[LDA] Ni4GaGeAl2 in P4/mmm, #123, superlattice with 1/1 periodicity: DOS within ~0.4 eV of EF = 0.390 states/eV per atom
[PBE] ordered Sn0.5Si0.25Ge0.25 in P2/c, #13, superlattice with 2/2 periodicity: DOS within ~0.4 eV of EF = 0.222 states/eV per atom
[LAK] TiTaB4 in P6/mmm, #191, superlattice with 1/1 periodicity: DOS within ~0.4 eV of EF = 0.230 states/eV per atom
[MS2] SnPdNiAu in P3m1, #156: DOS within ~0.4 eV of EF = 0.495 states/eV per atom